{"compound": "RbAlSiO4", "space_group": "Pnma", "system": "spin-unpolarized", "method": "DFT (r2SCAN)", "calculated density [g/cm3]": 3.11, "atomisation energy per atom [eV atom⁻¹]": 5.91, "measured": "RbAlSiO4 (Pna21): density = 3.14 g/cm³"}
{"compound": "Ba17Ca9PdO27", "space_group": "Cm", "method": "PBE0", "calculated density [g/cm3]": 5.45, "E_compound − E_competing phases [meV atom⁻¹]": 116}
{"compound": "chalcopyrite BeGeAs2", "method": "r2SCAN+rVV10", "calculated density [g/cm3]": 4.90, "E_compound − E_competing phases [meV atom⁻¹]": -66, "atomisation energy per atom [eV atom⁻¹]": 3.76}
{"compound": "huntite-type HoFe3(BO3)4", "space_group": "R32", "method": "r2SCAN+U", "calculated density [g/cm3]": 4.74, "E_compound − E_competing phases [meV atom⁻¹]": 22}
{"compound": "Pt5AuS8", "space_group": "F-43m", "method": "DFT (r2SCAN)", "calculated density [g/cm3]": 9.17, "atomisation energy per atom [eV atom⁻¹]": 4.29, "N(E_F) [per eV per atom]": 0.408}
{"compound": "KPO2NH", "space_group": "R-3", "method": "DFT (r2SCAN)", "calculated density [g/cm3]": 2.49, "E_compound − E_competing phases [meV atom⁻¹]": -31, "atomisation energy per atom [eV atom⁻¹]": 4.53}
{"compound": "mitrofanovite Pt3Te4", "method": "r2SCAN+rVV10", "calculated density [g/cm3]": 10.97, "E_compound − E_competing phases [meV atom⁻¹]": -6, "atomisation energy per atom [eV atom⁻¹]": 4.46, "N(E_F) [per eV per atom]": 0.29}
{"compound": "Fe5B6", "space_group": "Cmmm", "method": "DFT (r2SCAN)", "calculated density [g/cm3]": 6.62, "E_compound − E_competing phases [meV atom⁻¹]": 53, "atomisation energy per atom [eV atom⁻¹]": 5.67, "N(E_F) [per eV per atom]": 0.47}
{"compound": "Th2C2Te", "space_group": "C2/c", "method": "DFT (r2SCAN)", "calculated density [g/cm3]": 9.33, "E_compound − E_competing phases [meV atom⁻¹]": -110, "atomisation energy per atom [eV atom⁻¹]": 6.79, "N(E_F) [per eV per atom]": 0.24}
{"compound": "Mg7Mn(O2)8", "space_group": "R-3", "method": "DFT (r2SCAN)", "calculated density [g/cm3]": 3.47, "E_compound − E_competing phases [meV atom⁻¹]": 250, "atomisation energy per atom [eV atom⁻¹]": 4.30}
{"compound": "Cd2TeS", "space_group": "Cm", "method": "r2SCAN+rVV10", "calculated density [g/cm3]": 5.42, "E_compound − E_competing phases [meV atom⁻¹]": 27, "atomisation energy per atom [eV atom⁻¹]": 2.67}
{"compound": "Ruddlesden-Popper Ca2MnO4", "space_group": "I41/acd", "method": "r2SCAN+U", "calculated density [g/cm3]": 4.10, "E_compound − E_competing phases [meV atom⁻¹]": -14, "measured": "Ca2MnO4 (K2NiF4 type, I4/mmm): density = 4.067 g/cm³ (powder, 298 K, from measured lattice constants, X-ray density)"}
{"compound": "Rh17S15", "space_group": "Pm-3m", "method": "revTPSS", "calculated density [g/cm3]": 7.64, "N(E_F) [per eV per atom]": 0.47}
{"compound": "K2(SH)I", "space_group": "P21/m", "method": "r2SCAN+rVV10", "calculated density [g/cm3]": 2.59, "E_compound − E_competing phases [meV atom⁻¹]": 5, "atomisation energy per atom [eV atom⁻¹]": 2.97}
{"compound": "MgCoSi2", "space_group": "Cmcm", "method": "DFT (r2SCAN)", "calculated density [g/cm3]": 3.98, "E_compound − E_competing phases [meV atom⁻¹]": 125, "atomisation energy per atom [eV atom⁻¹]": 4.16, "N(E_F) [per eV per atom]": 0.40}
{"compound": "RbAu3Ga2", "space_group": "Pnma", "method": "DFT (r2SCAN)", "calculated density [g/cm3]": 10.17, "E_compound − E_competing phases [meV atom⁻¹]": -22, "atomisation energy per atom [eV atom⁻¹]": 3.14, "N(E_F) [per eV per atom]": 0.28}
{"compound": "Zr2MnFe3", "space_group": "P63/mmc", "method": "DFT (r2SCAN)", "calculated density [g/cm3]": 7.34, "E_compound − E_competing phases [meV atom⁻¹]": 23, "atomisation energy per atom [eV atom⁻¹]": 4.94, "N(E_F) [per eV per atom]": 0.38}
{"compound": "La4PtSi5O18", "space_group": "P1", "method": "DFT (r2SCAN)", "calculated density [g/cm3]": 4.96, "E_compound − E_competing phases [meV atom⁻¹]": 142, "atomisation energy per atom [eV atom⁻¹]": 6.42}
{"compound": "Sr2CuIn3", "space_group": "P3m1", "method": "r2SCAN+rVV10", "calculated density [g/cm3]": 5.76, "E_compound − E_competing phases [meV atom⁻¹]": 107, "atomisation energy per atom [eV atom⁻¹]": 3.05, "N(E_F) [per eV per atom]": 0.54}
{"compound": "InAlSb2", "space_group": "P-4m2", "method": "r2SCAN+rVV10", "calculated density [g/cm3]": 5.04, "E_compound − E_competing phases [meV atom⁻¹]": 8, "atomisation energy per atom [eV atom⁻¹]": 3.21}
{"compound": "Ta5W2", "space_group": "R-3m", "method": "r2SCAN+rVV10", "calculated density [g/cm3]": 17.57, "E_compound − E_competing phases [meV atom⁻¹]": 5, "atomisation energy per atom [eV atom⁻¹]": 8.42, "N(E_F) [per eV per atom]": 0.93}
{"compound": "Cu8In7GaSe8S8", "space_group": "C2", "method": "HSEsol", "calculated density [g/cm3]": 5.36, "E_compound − E_competing phases [meV atom⁻¹]": 11}
{"compound": "Pt3Cd", "space_group": "Cmmm", "method": "DFT (r2SCAN)", "calculated density [g/cm3]": 18.10, "E_compound − E_competing phases [meV atom⁻¹]": -6, "atomisation energy per atom [eV atom⁻¹]": 4.75, "N(E_F) [per eV per atom]": 0.79}
{"compound": "CdSiAsP", "space_group": "I212121", "method": "DFT (r2SCAN)", "calculated density [g/cm3]": 4.55, "E_compound − E_competing phases [meV atom⁻¹]": 6, "atomisation energy per atom [eV atom⁻¹]": 3.24}